Relaxed structures from a DFT study of the gas-phase protolysis Pt(CH3)3Cp + HCl → Pt(CH3)3Cl + CpH

They can include metastable forms and fragments. Learned potentials proposed many of the starting structures.

The products' complex (8 C, 1 Cl, 15 H and 1 Pt atoms, singlet), relaxed in ωB97X-D3(BJ):
25
pbc="F F F"
Pt 0.694 0.558 -0.678
C 0.593 -1.28 -1.506
H 0.127 -1.119 -2.488
H 1.593 -1.717 -1.624
H -0.025 -1.926 -0.869
C 2.614 0.653 -1.283
H 2.648 0.692 -2.38
H 3.233 -0.172 -0.903
H 2.989 1.611 -0.882
C 1.307 -0.44 0.99
H 2.114 -1.161 0.789
H 1.693 0.306 1.708
H 0.472 -0.987 1.455
C -1.554 0.818 1.869
H -0.636 0.888 2.475
C -1.398 1.286 0.445
H -1.218 2.323 0.149
C -1.847 0.301 -0.396
H -2.006 0.418 -1.47
C -2.237 -0.871 0.407
H -2.607 -1.81 -0.01
C -2.06 -0.589 1.714
H -2.246 -1.264 2.552
Cl 0.064 2.034 -2.439
H -2.308 1.45 2.374
